Computed values

compound & space group & case & theory & remark & E_LUMO − E_HOMO at the r²SCAN σ_max (0 in case of carrier doping by the impurity) [eV] \\
\hline
Si (silicon) & Fd-3m & ordered C-for-Si substitution (1 per 32 Si sites), electrically neutral I-43m cell of Si31C, shear loading along [11-2] on (111), fully relaxed apart from the imposed shear & DFT (r2SCAN) & on a coarse k-mesh that may miss the band edges & 0.00 \\